| formula | space group | case | theory | result |
|---|---|---|---|---|
| BaFeNiP2 | Imm2 | Eu substituting for Ba, 1 in 6 | DFT (r2SCAN) | substitutional energy 0.15 eV |
| NaCNS | Pnma | (010) surface, 10.0 Å film | DFT (PBEsol) | E_vac − E_CBM 1.62 eV |
| Ta5Pt | C2/m | (110) surface, 9.5 Å film | hybrid DFT (HSE06) | N(E) within ~0.2 eV of E_F 0.582 states/eV per atom |
| Nb2Hf3C3N2 | - | film, in (110) orientation,, about 9 Å thick (on the ordered crystal's own axes) | BEEF-vdW | workfunction 3.25 eV |
| Al3Ni2Mn | - | film, in (110) orientation,, about 8 Å thick, with In for the outermost Al | DFT-LDA | calculated energy band gap 0.00 eV |
| NaAlPb2O6 | R3 | neutral Na-on-Al antisite, 40-atom cell, from the pure elements | DFT (r2SCAN) | formation energy E_f 8.69 eV |
| AlGa3PAs2Sb | P1 | - | DFT (r2SCAN) | m_h* (harmonic average over directions) 0.171 m_0; mixing energy relative to Ga4PAs2Sb and Al4PAs2Sb in the I-4 structure 2.834 meV atom⁻¹ |
| Ti5Ge3 | P6_3/mcm | lead atom occupying a germanium lattice site (Pb_Ge), 1 in 12 | DFT (r2SCAN) | cell length a 7.594 Å; unit-cell parameter c 5.232 Å; avg. dopant–NN distance (11 neighbors) 2.861 Å; ΔV_atom/V_atom 2.057 % |